Calculated properties

At the PBEsol on r2SCAN+rVV10 geometries level, a free-standing (100) film of 7 cation layers cut from rock salt (Fm-3m) MgO (3×3 cell, bare, doped with 1 Ca for Mg per 79 Å² cell, dopants in the outermost cation layer) (remark: not checked against measurements) shows a solution energy (taking up rock-salt CaO and giving off rock-salt MgO) of 0.041 eV per Ca and a vacuum-level step change ΔΔE_vac (doped minus undoped, dopant side minus opposite side) of -0.38 eV.
At the LAK + Landauer transport level, the Σ3 (110) twist grain boundary in CsCl-type NiAl (remark: the same calculation in r2SCAN missed its lab check on pure metals' clean boundaries) shows a specific resistance of 0.492 fΩ m², a mean reflection coefficient for electrons of 33.6 % and a Landauer conductance per unit area of 0.6829 ×10¹⁵ S/m².
At the r2SCAN molecular dynamics level, one impact of a neutral 50 eV Ar atom on bare Cu(111) surface (normally incident on a substrate at 0 K, aimed 0.1 Å off the outermost copper atom, along a line 0.10 Å from top-layer copper and 1.36 Å from copper 2.1 Å beneath the top, depths from the outermost substrate atom, negative on the vacuum side) (remark: one trajectory, not a mean) shows a PE gain (t = 166.5 fs) of 21.37 eV.
According to RPBE ΔSCF on r2SCAN+rVV10 geometries, a surface Al atom (bonded to 6 Ru and 3 Al, and to Mo of the adsorbate; 0.2 Å below the adsorbate-free surface's top heavy atom) beside intact adsorbed MoOCl4 on bare RuAl (110) substrate (surface coverage 1.00 nm⁻²) (remark: its lab check passed, but had no case like this; at best metastable, as a reacted form is lower) has an Al 2p3/2 core-level shift with respect to the substrate line of 0.09 eV.